DFT results

## D019 InNi3, (10-10) face, thickness t = 4.6 Å
DFT (PBEsol) results
work function Φ: 4.52 eV